Simulation summary

We ran r2SCAN+rVV10 on a shorted capacitor of polar (Pca21) HfO2 (111) between Ru(0001) electrodes (6 cation planes thick, hcp Ru strained to fit the film, abrupt single-domain model, polarization counted from cubic fluorite, with 1/2 O removed for each outermost cation at its top interface, polarized toward the top interface, planes counted from the interface that the polarization points away from) (remark: not checked against measurements) and found that its mean cation Bader charge in cation plane 1 is 2.56 e, its mean cation Bader charge in cation plane 2 is 2.66 e, its mean cation Bader charge in cation plane 3 is 2.66 e, its mean cation Bader charge in cation plane 4 is 2.66 e, its mean cation Bader charge in cation plane 5 is 2.66 e and its mean cation Bader charge in cation plane 6 is 2.29 e.
When a wurtzite Al0.67Sc0.33N(0001) thin-film capacitor with its top and bottom Nb(111) electrodes shorted together (8 cation planes thick, ordered alloy with zigzag chains of the rarer cation, bcc Nb strained to fit the film, abrupt single-domain model, planes counted from the interface that the polarization points away from) is calculated with r2SCAN+rVV10 (remark: not checked against measurements; the electrode is strained by up to 5.3%), the mean cation Bader charge in cation plane 1 is 2.18 e, the mean cation Bader charge in cation plane 2 is 2.23 e, the mean cation Bader charge in cation plane 3 is 2.23 e, the mean cation Bader charge in cation plane 4 is 2.23 e, the mean cation Bader charge in cation plane 5 is 2.23 e and the mean cation Bader charge in cation plane 6 is 2.23 e.
When a shorted metal-ferroelectric-metal structure of Pca2_1 HfO2(001) with W(110) as top and bottom electrodes (8 cation planes thick, bcc W strained to fit the film, abrupt single-domain model, polarization counted from cubic fluorite, with 1/2 O removed for each outermost cation at its top interface, polarized toward the top interface, planes counted from the interface that the polarization points away from) is calculated with r2SCAN+rVV10 (remark: not checked against measurements), the mean cation Bader charge in cation plane 1 is 2.43 e, the mean cation Bader charge in cation plane 2 is 2.66 e, the mean cation Bader charge in cation plane 3 is 2.66 e, the mean cation Bader charge in cation plane 4 is 2.66 e, the mean cation Bader charge in cation plane 5 is 2.66 e and the mean cation Bader charge in cation plane 6 is 2.66 e.
When ferroelectric orthorhombic (Pca2_1) Hf0.5Zr0.5O2(001) sandwiched between RuAl(110) electrodes under short-circuit conditions (8 cation planes thick, ordered alloy, CsCl-type RuAl strained to fit the film, abrupt single-domain model, polarization counted from cubic fluorite, with 1/2 N added for each outermost cation at its top interface, polarized away from the top interface, planes counted from the interface that the polarization points away from) is calculated with r2SCAN+rVV10 (remark: not checked against measurements), the mean cation Bader charge in cation plane 1 is 2.58 e, the mean cation Bader charge in cation plane 2 is 2.67 e, the mean cation Bader charge in cation plane 3 is 2.67 e, the mean cation Bader charge in cation plane 4 is 2.67 e, the mean cation Bader charge in cation plane 5 is 2.67 e and the mean cation Bader charge in cation plane 6 is 2.67 e.